Computed values

We ran GGA-PBEsol on Rb2NaKH4 (Cmmm) and found that its G_VRH is 9.19 GPa, its VRH-averaged elastic modulus E is 22.63 GPa, its Poisson's ratio (Voigt–Reuss–Hill average) is 0.231, its longitudinal wave speed cL in a polycrystal is 3.454 km s⁻¹ and its aggregate shear-wave velocity VS is 2.043 km s⁻¹. When ordered AgBTe1.5Se0.5 (C2, #5) is calculated with SevenNet-l3i5 (machine-learned potential), the G_VRH is 15.07 GPa, the VRH-averaged elastic modulus E is 40.15 GPa, the ω_max(Γ) of the simulation cell is 496.7 1/cm, the Poisson's ratio (Voigt–Reuss–Hill average) is 0.333, the longitudinal wave speed cL in a polycrystal is 3.117 km s⁻¹ and the aggregate shear-wave velocity VS is 1.561 km s⁻¹. When NiAgCu3 (R3m, #160) is calculated with MACE-MPA-0 (machine-learned potential), the G_VRH is 46.08 GPa, the VRH-averaged elastic modulus E is 123.3 GPa, the elastic constant C11 is 212.9 GPa, the elastic constant C12 is 101.2 GPa, the elastic constant C13 is 76.31 GPa and the elastic constant C33 is 211.5 GPa. We ran SG4 on CaMg2CdO4 (Cmmm, #65) and found that its G_VRH is 76.50 GPa, its VRH-averaged elastic modulus E is 193.9 GPa, its ω_max(Γ) of the simulation cell is 565.3 1/cm, its enthalpy of mixing ΔH_mix from the Cmmm end members Mg3CdO4 and Ca3CdO4 is 101.3 meV atom⁻¹, its Poisson's ratio (Voigt–Reuss–Hill average) is 0.267 and its longitudinal wave speed cL in a polycrystal is 7.140 km s⁻¹. When Mg2CdP2 (P3m1, #156) is calculated with PET-OMAD-S (machine-learned potential), the G_VRH is 25.08 GPa, the VRH-averaged elastic modulus E is 66.49 GPa, the elastic constant C11 is 111.2 GPa, the elastic constant C12 is 58.68 GPa, the elastic constant C13 is 33.51 GPa and the elastic constant C33 is 102.5 GPa. When SnGe8Si3 (P3m1, #156) is calculated with PET-OMAD-S (machine-learned potential), the G_VRH is 39.64 GPa, the VRH-averaged elastic modulus E is 99.17 GPa, the elastic constant C11 is 121.7 GPa, the elastic constant C12 is 41.59 GPa, the elastic constant C13 is 32.31 GPa and the elastic constant C33 is 141.7 GPa. When ScGa6AlN8 (P-42m) is calculated with GGA-PBEsol, the G_VRH is 87.60 GPa, the VRH-averaged elastic modulus E is 226.5 GPa, the elastic constant C11 is 251.6 GPa, the elastic constant C12 is 147.1 GPa and the elastic constant C13 is 147.5 GPa. When ordered AlAs0.8Sb0.2 (I-4, #82) is calculated with PET-OMat-S (machine-learned potential), the G_VRH is 37.27 GPa, the VRH-averaged elastic modulus E is 93.40 GPa, the elastic constant C11 is 105.0 GPa, the elastic constant C12 is 37.83 GPa, the elastic constant C13 is 46.00 GPa and the elastic constant C33 is 97.26 GPa. When LiBaBi (P4/nmm, #129) is calculated with GGA-PBEsol, the G_VRH is 19.18 GPa, the VRH-averaged elastic modulus E is 47.46 GPa, the elastic constant C11 is 61.10 GPa, the elastic constant C12 is 14.28 GPa, the elastic constant C13 is 18.95 GPa and the elastic constant C33 is 45.53 GPa. We ran PET-OMat-S (machine-learned potential) on MgZrPdCu (F-43m, #216) and found that its G_VRH is 32.68 GPa, its VRH-averaged elastic modulus E is 89.12 GPa, its elastic constant C11 is 137.2 GPa, its elastic constant C12 is 94.48 GPa, its elastic constant C44 is 43.47 GPa and its Poisson's ratio (Voigt–Reuss–Hill average) is 0.363. When Ga2AsBi (I-42d, #122) is calculated with HSE06 hybrid DFT, the G_VRH is 34.84 GPa, the VRH-averaged elastic modulus E is 86.26 GPa, the elastic constant C11 is 88.25 GPa, the elastic constant C12 is 37.72 GPa, the elastic constant C13 is 38.91 GPa and the elastic constant C33 is 86.49 GPa. We ran PET-OMat-S (machine-learned potential) on HfTa2Zr3N6 (P-6m2) and found that its G_VRH is 150.4 GPa, its VRH-averaged elastic modulus E is 381.2 GPa, its elastic constant C11 is 500.5 GPa, its elastic constant C12 is 155.0 GPa, its elastic constant C13 is 156.8 GPa and its elastic constant C33 is 519.8 GPa.